DFT results

Within N12, a (010) slab of orthorhombic osmium ditelluride (OsTe₂) [Pnnm, No. 58] (12.8 Å film) is found to have a surface energy of 1.1 J/m2.
Within DFT-LDA, a (100) slab of tetragonal CoPtCu [I4mm, No. 107] (6.7 Å film) (remark: doubtful: it includes the strain energy of another functional's geometry) is found to have a surface energy of 2.5 J/m2.
Within PET-OMat-S (machine-learned potential), a (010) slab of orthorhombic LaYPt₂ [Amm2, No. 38] (11.5 Å film) is found to have a surface energy of 1.0 J/m2.
Within MACE-MPA-0 (machine-learned potential), a (100) slab of tetragonal Mn₂Zr₂CGe₂ [I4/mmm, No. 139] (5.7 Å film) is found to have a surface energy of 1.6 J/m2.